Crystal, Case, Functional, Remark, BE(O 1s) relative to E_vac of the surface prior to adsorption (single-line experimental calibration) [eV], O 1s chemical shift referenced to the substrate's own O 1s line [eV]
"hydroxylated α-Al2O3(1-102), with 4.1 terminal OH and 4.1 bridging OH per nm²", "surface O atom (bonded to 2 H and Al; accepting an H bond from O, donating an H bond to O; 0.1 Å above the adsorbate-free surface's top heavy atom) beside reacted HCl (split into Cl (on Al) and H (on O)), coverage 0.82 per nm²", HSE06 ΔSCF on r2SCAN+rVV10 geometries, "its lab check passed, but had no case like this; other products may be lower", 538.98, 3.22
hydroxylated monoclinic ZrO2(-111) surface (4.5 bridging OH/nm²), "surface O atom (bonded to 3 Zr, and to Si of the adsorbate; 0.9 Å below the adsorbate-free surface's top heavy atom) beside intact adsorbed SiF4, adsorption density 0.75 nm⁻²", HSE06 ΔSCF on r2SCAN+rVV10 geometries, "its lab check passed, but had no case like this; a bond of the surface opens", 535.25, 0.62
OH-terminated α-cristobalite SiO2(101) bearing 4.9 single Si–OH groups per square nanometer, "surface O atom (bonded to H and Si, and to Hf of the adsorbate; 0.1 Å above the adsorbate-free surface's top heavy atom) beside the adsorbed product of the step O-Hf(NEtMe)3* + HCOOH → O-Hf(NEtMe)2(O2CH)* + HNEtMe (earlier: Hf(NEtMe)4 binds at O-H and loses NEtMe as HNEtMe), adsorption density 0.61 nm⁻²", PBEsol ΔSCF on r2SCAN+rVV10 geometries, "its lab check passed, but had no case like this; the product may have lower forms", 539.48, 1.53